Computed values

As1 Bi3 S6 (P21/m) | r²SCAN+rVV10 | energy above hull 71 meV/atom | cohesive energy 3.23 eV/atom | density 5.78 g/cm³ | formation energy with spin-orbit coupling -0.218 eV/atom
As1 S3 Tl3 (R3m) | r²SCAN and r²SCAN+rVV10 | static dielectric constant 22
CsCl-type CaPd (Pm-3m) | r2SCAN meta-GGA | plasma energy 4.8 eV | root mean square Fermi speed 0.76 ×10⁶ m/s | states of both spins at Fermi level 0.33 per eV per atom | electron phonon coupling lambda 0.14 | transport electron phonon coupling 0.15 | phonon energy below which half of the transport coupling lies 7.8 meV
ZnBeTe2 (Cm) | r²SCAN and r²SCAN+rVV10 (remark: signs depend on the cell's orientation) | electrons' part of the Pockels coefficient (r11) -1.88 pm/V | electrons' part of the Pockels coefficient (r42) 1.59 pm/V | electrons' part of the Pockels coefficient (r23) 1.61 pm/V | electrons' part of the Pockels coefficient (r31) 1.15 pm/V | electrons' part of the Pockels coefficient (r53) 1.17 pm/V | electrons' part of the Pockels coefficient (r33) -0.94 pm/V
CuMnAsS4 (Imma) | r2SCAN meta-GGA | rms displacement along one axis at 298 K (Cu) 0.106 Å | rms displacement along one axis at 298 K (Mn) 0.085 Å | rms displacement along one axis at 298 K (As) 0.108 Å | rms displacement along one axis at 298 K (S) 0.093 Å
Co1 N3 Sr1 (C2/m) | r2SCAN meta-GGA | volume 17 Å³/atom
Ca1 O8 Sr1 W2 (I-4m2) | r2SCAN meta-GGA | highest phonon frequency 985 cm-1 | mean phonon frequency 353 cm-1 | Debye temperature of the mean phonon frequency 677 K | widest phonon gap 428 cm-1 | zero point energy 65.6 meV/atom | isochoric specific heat at 298 K 0.368 J/(g K)
Ba3 F12 Sc2 (P4/mbm), hole carriers | HSE06+SOC (remark: The holes are so heavy that they may hop rather than move in bands, which the calculation assumes) | Seebeck coefficient at 300 K (doping 1e+18 per cm³) 694 μV/K | Seebeck coefficient at 300 K (doping 1e+19 per cm³) 496 μV/K | Seebeck coefficient at 300 K (doping 1e+20 per cm³) 302 μV/K | Seebeck coefficient at 300 K (doping 1e+21 per cm³) 132 μV/K
Ag2 Cd1 Ge1 Se3 Te1 (Cm) | r²SCAN+rVV10 | formation energy -0.3 eV/atom
Cu3 Se1 Te3 V1 (R3m), at 300 K | r2SCAN meta-GGA | lattice thermal conductivity 6.0 W/(m K) | isotopically pure lattice thermal conductivity 6.2 W/(m K) | lattice thermal conductivity in 100 nm grains 3.1 W/(m K) | lattice thermal diffusivity 3.8 mm²/s | isochoric heat capacity 1.58 MJ/(m³ K) | heat capacity weighted anharmonic linewidth percent of frequency 1.0
Hf1 Mg6 O8 (Fm-3m), at 600 K | r2SCAN meta-GGA | frequency below which heat is carried in 100 nm grains (50%) 99 cm-1 | frequency below which heat is carried in 100 nm grains (90%) 294 cm-1
half-Heusler YPdSb (F-43m), hole carriers | HSE06+SOC | highest power factor over relaxation time (300 K) 3.9 ×10¹⁰ W/(m K² s) | highest power factor over relaxation time (600 K) 12 ×10¹⁰ W/(m K² s) | highest power factor over relaxation time (900 K) 25 ×10¹⁰ W/(m K² s)